Simulation summary

When KRb2Cu3As2 (R-3m) is calculated with DFT (PBEsol), the elastic stiffness coefficient c33 is 48.71 GPa, the elastic stiffness coefficient c44 is 11.15 GPa, the ω_max(Γ) of the simulation cell is 291.0 cm-1, the ν_VRH is 0.343, the speed of sound (longitudinal, polycrystalline) is 2.872 km/s and the S-wave velocity of the polycrystalline material is 1.405 km/s.

When AgCuAl2Te4 (I-42m) is calculated with GAM, the elastic stiffness coefficient c33 is 52.12 GPa, the elastic stiffness coefficient c44 is 23.12 GPa, the ν_VRH is 0.286, the speed of sound (longitudinal, polycrystalline) is 3.548 km/s, the S-wave velocity of the polycrystalline material is 1.942 km/s and the ΘD (elastic) is 204.4 K.

We ran DFT (PBEsol) on ZrTiAg2Si4 (P4mm) and found that its elastic stiffness coefficient c33 is 187.2 GPa, its elastic stiffness coefficient c44 is 82.24 GPa, its ν_VRH is 0.264, its speed of sound (longitudinal, polycrystalline) is 6.156 km/s, its S-wave velocity of the polycrystalline material is 3.486 km/s and its ΘD (elastic) is 460.6 K.

When Y2GaSb4 (P-4m2) is calculated with DFT (PBEsol), the elastic stiffness coefficient c33 is 56.68 GPa, the elastic stiffness coefficient c44 is 32.60 GPa, the ν_VRH is 0.293, the speed of sound (longitudinal, polycrystalline) is 3.799 km/s, the S-wave velocity of the polycrystalline material is 2.057 km/s and the ΘD (elastic) is 230.4 K.

We ran DFT (PBEsol) on Cu2GaAl3 (P-4m2) and found that its elastic stiffness coefficient c33 is 177.1 GPa, its elastic stiffness coefficient c44 is 65.96 GPa, its intraband plasma frequency ωp (isotropic average) is 7.954 eV, its in-plane Drude plasma frequency is 8.042 eV, its c-axis Drude plasma frequency is 7.774 eV and its direction-averaged ρλ is 9.308 10⁻¹⁶ Ω m².

When ScInN2 (P3m1) is calculated with DFT (PBEsol), the elastic stiffness coefficient c33 is 156.7 GPa, the elastic stiffness coefficient c44 is 48.53 GPa, the ν_VRH is 0.349, the speed of sound (longitudinal, polycrystalline) is 6.179 km/s, the S-wave velocity of the polycrystalline material is 2.978 km/s and the ΘD (elastic) is 406.2 K.

We ran rVV10 on WPt2SSe5 (P3m1) and found that its elastic stiffness coefficient c33 is 37.55 GPa, its elastic stiffness coefficient c44 is 18.57 GPa and its ν_VRH is 0.261.

When CaRuCoSi2 (I-4m2) is calculated with DFT (PBEsol), the elastic stiffness coefficient c33 is 177.1 GPa, the elastic stiffness coefficient c44 is 73.16 GPa, the intraband plasma frequency ωp (isotropic average) is 3.916 eV, the in-plane Drude plasma frequency is 3.652 eV, the c-axis Drude plasma frequency is 4.397 eV and the direction-averaged ρλ is 13.23 10⁻¹⁶ Ω m².

When Ru2CuAl9 (P-3m1) is calculated with DFT (PBEsol), the elastic stiffness coefficient c33 is 212.5 GPa, the elastic stiffness coefficient c44 is 58.02 GPa, the ν_VRH is 0.299, the speed of sound (longitudinal, polycrystalline) is 6.716 km/s, the S-wave velocity of the polycrystalline material is 3.599 km/s and the ΘD (elastic) is 493.7 K.

When HgGa4As4S (R3m) is calculated with DFT (PBEsol), the elastic stiffness coefficient c33 is 139.8 GPa, the elastic stiffness coefficient c44 is 32.74 GPa, the ν_VRH is 0.267, the speed of sound (longitudinal, polycrystalline) is 4.476 km/s, the S-wave velocity of the polycrystalline material is 2.524 km/s and the ΘD (elastic) is 293.4 K.

When CsCd4As3 (P4/mmm) is calculated with r2SCAN meta-GGA, the elastic stiffness coefficient c33 is 40.12 GPa, the elastic stiffness coefficient c44 is 12.25 GPa, the ν_VRH is 0.269, the speed of sound (longitudinal, polycrystalline) is 2.968 km/s, the S-wave velocity of the polycrystalline material is 1.669 km/s and the ΘD (elastic) is 181.9 K.

We ran r2SCAN+rVV10 on Hf3S4Te2 (P-3m1) and found that its elastic stiffness coefficient c33 is 35.41 GPa, its elastic stiffness coefficient c44 is 9.85 GPa and its ν_VRH is 0.220.